First-principles data

r2SCAN run on Pd4Ag3 in C2/m finished: volume = 15.9 Å³ per atom
r2SCAN run on Ga4SnSb2S in Fmm2 finished: volume = 27.0 Å³ per atom